Computed values

BiSbTe3 (space group P2/m), bromine substituting for tellurium, an ordered alloy, on the 1e site with 2 Sb + 4 Bi neighbours at a mean 3.23 Å by r²SCAN+rVV10 => Bader charge of the Br atom in charge state +1 -0.63 e